Computed values

Calculations on a free-standing (101)-oriented anatase TiO2 film (I41/amd, 6 cation layers thick) ((2×1) surface supercell, unpassivated, 2 La_Ti + 1 V_O per 39 Å², dopants in the top cation layer) with r2SCAN on r2SCAN+rVV10 geometries (remark: the same calculation in r2SCAN+rVV10 missed its lab check) yield a segregation energy from the film's middle (negative if favorable) of -0.121 eV per La.